The reaction Al* + 3 F* + 3 H2(g) → Al vacancy + AlH3(g) + 3 HF(g) at a top Al atom (originally bonded to 3 O and 3 F) on fluorinated α-Al2O3(0001), with 15.3 F per nm² (1.37 nm² cell) was studied in ωB97M-V//r²SCAN+rVV10 (remark: r2SCAN+rVV10 missed its lab check on which materials etch), where its overall reaction energy, normalized per atom removed equals 9.72 eV.
The reaction Ni* + 2 Cl* + 2 Hhfac(g) → Ni(hfac)2(g) + 2 HCl(g) at the added Ni atom (originally bonded to 4 Cl) on NiCl2(10-14) carrying one additional NiCl2 formula unit (in-plane supercell area: 1.44 nm2) was studied in RPBE//r²SCAN+rVV10 (remark: r2SCAN+rVV10 missed its lab check on which materials etch; a structure isn't fully relaxed; another spin state is close in energy; its electronic state is in doubt), where its overall reaction energy, normalized per atom removed equals -0.25 eV.
Within RPBE//r²SCAN+rVV10, the reaction Al* + 3 F* + HCOOH(g) → Al vacancy + AlF2(HCOO)(g) + HF(g) at a top Al atom (originally bonded to 5 F) on a-AlF3 (in-plane supercell area: 1.39 nm2) (remark: r2SCAN+rVV10 missed its lab check on which materials etch; one site of one small amorphous model) is found to have an overall reaction energy, normalized per atom removed of 2.26 eV.
The reaction Ga* + 3 F* + NH3(g) → Ga vacancy + GaF3(NH3)(g) at a top Ga atom (originally bonded to 5 F) on GaF3(01-12) at its fivefold site (2.01 nm² cell) was studied in ωB97M-V//r²SCAN+rVV10 (remark: not checked against measurements), where its overall reaction energy, normalized per atom removed equals 2.89 eV.
Within rev-vdW-DF2//r²SCAN+rVV10, the reaction Mg* + 2 Cl* + 2 CO(g) → Mg vacancy + MgCl2(CO)2(g) at a top Mg atom (originally bonded to 5 Cl) on MgCl2(10-14) (1.56 nm² cell) (remark: not checked against measurements) is found to have an overall reaction energy, normalized per atom removed of 2.25 eV.
The etch reaction CoCl2(s) + CH3CN(g) → CoCl2(CH3CN)(g) of CoCl2 (bulk) (R-3m) was studied in HSE06-D3(BJ)//r²SCAN+rVV10 (remark: only r2SCAN+rVV10 has a lab check's verdict), where its overall reaction energy, normalized per atom removed equals 1.42 eV.
The reaction Zr* + 4 F* + 2 H(Me2amd)(g) → Zr vacancy + ZrF2(Me2amd)2(g) + 2 HF(g) (Me2amd = N,N'-dimethylacetamidinate) at a top Zr atom (originally bonded to 6 F) on (100) face of β-ZrF4 (in-plane supercell area: 1.54 nm2) was studied in RPBE//r²SCAN+rVV10 (remark: r2SCAN+rVV10 missed its lab check on which materials etch), where its overall reaction energy, normalized per atom removed equals 2.06 eV.
The reaction Al* + 3 F* + 3 H(Me2amd)(g) → Al vacancy + Al(Me2amd)3(g) + 3 HF(g) (Me2amd = N,N'-dimethylacetamidinate) at a top Al atom (originally bonded to 4 F and 2 O) on amorphous AlOF (in a rebuilt form of the surface, 1.39 nm² cell) was studied in RPBE//r²SCAN+rVV10 (remark: r2SCAN+rVV10 missed its lab check on which materials etch; one site of one small amorphous model), where its overall reaction energy, normalized per atom removed equals 4.59 eV.
The reaction In* + 3 F* + 2 Sn(acac)2(g) → In vacancy + InF(acac)2(g) + 2 SnF(acac)(g) at a top In atom (originally bonded to 3 O and 3 F) on bixbyite-structure In2O3(111) fluorinated to 3.4 F per nm² (in-plane supercell area: 1.78 nm2) was studied in HSE06-D3(BJ)//r²SCAN+rVV10 (remark: r2SCAN+rVV10 missed its lab check on which materials etch), where its overall reaction energy, normalized per atom removed equals 4.41 eV.
The reaction Ga* + 3 CH3COOH(g) → Ga vacancy holding 3 H + Ga(CH3COO)3(g) at a top Ga atom (originally bonded to 3 O) on clean (010) facet of β-Ga2O3 (in-plane supercell area: 1.37 nm2) was studied in RPBE//r²SCAN+rVV10 (remark: r2SCAN+rVV10 missed its lab check on which materials etch; the surface is metastable, as it has a lower form), where its overall reaction energy, normalized per atom removed equals -3.08 eV.
The reaction Cu* + I* + HNMe2(g) → Cu vacancy + Cu(NMe2)(g) + HI(g) at a top Cu atom (originally bonded to 3 I) on (110) facet of CuI (in-plane supercell area: 1.52 nm2) was studied in ωB97M-V//r²SCAN+rVV10 (remark: r2SCAN+rVV10 missed its lab check on which materials etch; includes a rearrangement of the surface; the vacancy's form may be peculiar to r2SCAN+rVV10), where its overall reaction energy, normalized per atom removed equals 6.06 eV.
Within HSE06-D3(BJ)//r²SCAN+rVV10, the reaction Cu* + 2 Cl* + pyridine(g) → Cu vacancy + CuCl2(py)(g) (py = pyridine) at a top Cu atom (originally bonded to 4 Cl) on (001) facet of CuCl2 (in-plane supercell area: 1.67 nm2) (remark: not checked against measurements; a lower magnetic state may exist; its electronic state is in doubt) is found to have an overall reaction energy, normalized per atom removed of 2.16 eV.